Simulation summary

| Formula | Symmetry | Theory | Formation energy [eV/atom] | experiment |
|---|---|---|---|---|
| Y6CrTe2 | P-62m | r2SCAN meta-GGA | -0.7 | - |
| AlPO4 (aluminium phosphate) | P-43m | r2SCAN meta-GGA | -2.6 | AlPO4 (berlinite, P3121): formation enthalpy = -1733.4 kJ/mol (298.15 K) |
| MnIr2B2 | P-3m1 | r2SCAN meta-GGA | -0.2 | - |
| Ni6Ir | P63/m | r2SCAN meta-GGA | 0.0 | - |
| GeO2 (germania) | Pnma | HSE06 hybrid DFT | -1.7 | GeO2 (phase not stated): formation enthalpy = -551 kJ/mol (298 K) |
| TlSe-type In0.5Ga0.5Te | I4/mcm | r2SCAN+rVV10 | -0.3 | - |
| BaReO3 | Pm-3m | HSE06 hybrid DFT | -2.1 | - |
| Si3S4 | C2 | r2SCAN+rVV10 | -0.6 | - |